DFT results

* rhombohedral CsCaN$_3$O$_6$ (R3): MACE-MPA-0 (machine-learned potential) average volume per atom 16.6 Å³/atom